Calculations on the reaction O-W(NtBu)2(NMe2)* → O-WH(NtBu)2* + MeN=CH2 (β-hydride elimination; following O-H* + W(NtBu)2(NMe2)2 → O-W(NtBu)2(NMe2)* + HNMe2; the grafted W is bonded to one O of the surface) on (101)-oriented alpha-cristobalite SiO2 with a silanol number of 4.9 OH/nm2 (all single silanols) (1.63 nm² supercell) with transition-state theory on r2SCAN+rVV10 (remark: not checked against measurements) yield a lg(k/s⁻¹) for passage through the transition state at 100 °C of -17.2, a lg(k/s⁻¹) for passage through the transition state at 200 °C of -10.9, a lg(k/s⁻¹) for passage through the transition state at 300 °C of -6.8 and a lg(k/s⁻¹) for passage through the transition state at 400 °C of -3.9. Calculations on the reaction N-Zr(NMe2)3* + N2H4 → N-Zr(NMe2)2(NHNH2)* + HNMe2 (co-reactant's ligand exchange; following N-H* + Zr(NMe2)4 → N-Zr(NMe2)3* + HNMe2; the grafted Zr is bonded to one NH and one NH2 of the surface) on β-Si3N4(0001) with 6.0 NH2 and 6.0 NH per nm² (1.50 nm² cell) with transition-state theory on rev-vdW-DF2//r2SCAN+rVV10 (remark: r2SCAN+rVV10 missed its lab check on barriers) yield a base-10 log of the elementary-step rate constant, in s⁻¹, from the adsorbed initial state at 100 °C of 1.1, a base-10 log of the elementary-step rate constant, in s⁻¹, from the adsorbed initial state at 200 °C of 3.6, a base-10 log of the elementary-step rate constant, in s⁻¹, from the adsorbed initial state at 300 °C of 5.3 and a base-10 log of the elementary-step rate constant, in s⁻¹, from the adsorbed initial state at 400 °C of 6.4.